We ran PBEsol on r²SCAN+rVV10 geometries on an antipolar Pbca ZrO2 (001) slab in vacuum (6 cation layers) (planes indexed in a 10.1 Å × 5.3 Å × 5.1 Å cell, no surface passivation, after in-plane cell relaxation, using pre-relaxation areas) (remark: not checked against measurements) and found that its surface energy γ (mean of both faces) is 1.68 J/m^2, its relative energy ΔE referenced to monoclinic P21/c bulk is 502.8 meV per cation, its parent-crystal ΔE vs. bulk monoclinic (P21/c) is 41.0 meV per cation and its unsigned vacuum potential jump ΔV_vac between opposite faces is 0.00 eV.

We ran r²SCAN on r²SCAN+rVV10 geometries on a free-standing (110) slab of monoclinic (P21/c) Hf0.5Zr0.5O2 with 8 cation layers (alternating Hf and Zr planes, 2 H2O adsorbed per 38 Å² cell on each surface) (remark: the same calculation in r2SCAN+rVV10 missed its lab check) and found that its surface energy γ (mean of both faces, relative to the crystal and free H2O at 0 K) is 0.18 J/m^2 and its ΔE_ads per H2O vs. the bare slab (exothermic if negative) is -1.666 eV.

We ran LDA on r²SCAN+rVV10 geometries on a freestanding (100)-oriented HfO2 thin film 6 cation layers thick, cut from the ferroelectric orthorhombic Pca2_1 phase (c as the polar axis, 2 surface oxygen exchanged one-for-one for NH on each side per 25 Å² cell) (remark: not checked against measurements) and found that its surface energy γ (mean of both faces, relative to the crystal and free NH3 and H2O at 0 K) is 3.08 J/m^2, its ΔE vs. bulk m-phase (P21/c) and free NH3 and H2O at 0 K is 859.0 meV per cation, its parent-crystal ΔE vs. bulk monoclinic (P21/c) is 48.6 meV per cation and its energy of reaction of the bare film with NH3 to release H2O, per O replaced by NH (exothermic if negative) is 0.924 eV.

We ran r²SCAN+rVV10 on rescaled PBEsol geometries on a (223)-oriented NiSi2 surface (CaF2 type, unreconstructed, vicinal of (111), intact Si-Ni-Si terrace layer, 2nd lowest-energy edge (PBEsol, midpoint μ), min. CN = 5 at Si, ΔN_Si = +1 per period vs. bulk + terraces) (remark: not checked against measurements) and found that its surface energy γ (chemical potentials midway between the pure elements' limits) is 1.62 J/m^2.